{"compound": "Rh2SrSb2", "space_group": "P3_221", "method": "HSE12s", "DOS near E_F (about ±0.4 eV) [states/eV per atom]": 0.225}